First-principles data

| Compound | Space group | System | Theory | Remark | Lattice thermal conductivity along the a axis within a single 100 nm grain [W/m-K] | κL along b in a single 100 nm grain [W/m-K] | c-axis lattice thermal conductivity of a single 100 nm grain [W/m-K] |
|---|---|---|---|---|---|---|---|
| HfGeO4 | I41/amd | at 600 K | r²SCAN | - | 4.6 | 4.6 | 5.3 |
| CuRhAsO6 | P-31c, trigonal | evaluated at temperature T = 300 K | r²SCAN | - | 7.2 | 7.2 | 4.0 |
| SrCo4O8 | C2/m, monoclinic | evaluated at temperature T = 600 K | r2SCAN+U | - | 13 | 14 | 4.2 |
| BaPdTeO6 | P312, trigonal | evaluated at temperature T = 300 K | r²SCAN | - | 7.5 | 7.5 | 2.9 |
| WMo3Se4S4 | P3m1, trigonal | evaluated at temperature T = 300 K | r2SCAN+rVV10 | - | 30 | 30 | 0.30 |
| TeSe2 | C2, monoclinic | evaluated at temperature T = 600 K | r2SCAN+rVV10 | - | 0.45 | 0.67 | 1.5 |
| Zn2CrN3 | Cmc2_1, orthorhombic | evaluated at temperature T = 300 K | r²SCAN | - | 8.0 | 8.6 | 9.4 |
| molybdenum(IV) telluride (MoTe2) | P-6m2, hexagonal | evaluated at temperature T = 600 K | r2SCAN+rVV10 | - | 8.1 | 8.1 | 0.30 |
| CrSnO4 | C2/m | at 600 K | r2SCAN+U | - | 6.4 | 8.6 | 12 |
| Ba2SrGa2As4 | C2/m, monoclinic | evaluated at temperature T = 600 K | r2SCAN+rVV10 | - | 0.68 | 1.2 | 0.56 |
| La2ZnTi2O8 | P-4m2, tetragonal | evaluated at temperature T = 300 K | r²SCAN | - | 5.4 | 5.4 | 2.1 |
| Sr4HfZr3O12 | P-1, triclinic | evaluated at temperature T = 300 K | r²SCAN | - | 2.7 | 2.7 | 2.8 |
| Cu2CdGeSe4 | Pmn21 | at 300 K | r²SCAN | - | 1.8 | 1.3 | 1.7 |
| RbHoO2 | R-3m, rhombohedral | evaluated at temperature T = 600 K | r²SCAN | - | 3.9 | 3.9 | 1.8 |
| Ca2W3O8 | Cm, monoclinic | evaluated at temperature T = 300 K | r2SCAN+U | - | 3.7 | 6.7 | 7.2 |
| NiSiTe | Pca21 | at 600 K | r²SCAN | metallic, and in good metals electrons carry most of the heat; the lattice part leaves out scattering by electrons, so may be too high | 3.1 | 2.2 | 3.7 |